{"formula": "cubic TiO2", "sg": "No. 225", "xc": "PBE", "energy relative to anatase [meV per atom]": 298.0}
{"formula": "stishovite (SiO2)", "sg": "P42/mnm", "xc": "PBE", "remark": "doubtful: it includes the strain energy of another functional's geometry", "energy relative to anatase [meV per atom]": -47.18}